Task: estimate the DFT-PBEsol result for Mg2SiO4 (I-42d, #122).
Answer: E − E(Fd-3m) 5.90 meV/atom

Task: estimate the DFT-r2SCAN result for inverse spinel Mg2TiO4 (Imma, #74).
Answer: E − E(Fd-3m) 21.41 meV/atom

Task: estimate the vdW-DF-cx result for Mg2GeO4 (Fddd, #70) (remark: doubtful: it includes the strain energy of another functional's geometry).
Answer: E − E(Fd-3m) 104.2 meV/atom